Q: What does r2SCAN+D3(BJ) give for lithium gallium nitride (Ia-3) (-3% biaxial strain in the (110) plane, other dimensions held)?
A: The mean electron mass is 0.38 m_e.

Q: What does DFT (PBEsol) give for CdZn2HgSe4 (I-4)?
A: The mean electron mass is 0.04 m_e.

Task: estimate the mBJ result for 2H-copper(I) gallium oxide (P63/mmc).
Answer: mean electron mass 0.56 m_e

Task: estimate the r2SCAN meta-GGA result for MgV2S4 (Pnnm) (remark: doubtful).
Answer: mean electron mass 0.99 m_e

Task: estimate the r2SCAN+SOC result for ScB2N3 (P63/m) (on the lattice of AlB2N3).
Answer: mean electron mass 0.73 m_e

Task: estimate the GLLB-SC result for alpha-trisilicon tetranitride.
Answer: mean electron mass 0.43 m_e
In experiments on Si3N4 (amorphous), the electron mass is 0.5 m_e (film, approximate value).

Q: What does r2SCAN+D3(BJ) give for C10H12O8 (P-1) (at 1 GPa) (remark: doubtful)?
A: The mean electron mass is 5.02 m_e.

Task: estimate the DFT-LDA result for C8H2I4O4 (C2/m) (at 4.5 GPa).
Answer: mean electron mass 1.29 m_e

Q: What does HSE06 hybrid DFT give for LiAcFeH6 (P3m1)?
A: The mean electron mass is 0.99 m_e.

Task: estimate the rSCAN result for RbBrCl2 (R-3m) (+2% biaxial strain in the (0001) plane, other dimensions held).
Answer: mean electron mass 1.09 m_e

Q: What does GAM give for C26H34N4 (P-1) (remark: doubtful)?
A: The mean electron mass is 2.74 m_e.

Task: estimate the DFT (PBEsol) result for ordered CsCaAs0.25P0.25Sb0.5 (Aem2).
Answer: mean electron mass 0.31 m_e

Q: What does DFT (PBEsol) give for BaZnGeS4 (P21/m) (remark: doubtful)?
A: The mean electron mass is 0.63 m_e.

Q: What does r2SCAN+rVV10 give for BaTl2Se2O8 (R-3m)?
A: The mean electron mass is 0.56 m_e.

Task: estimate the HSE06 hybrid DFT result for YbAsO4 (I41/amd) (-3% uniaxial strain along [001]).
Answer: mean electron mass 0.42 m_e

Q: What does DFT-LDA give for rocksaline MgMoN2 (+1% uniaxial strain along [11-20], other dimensions held)?
A: The mean electron mass is 0.58 m_e.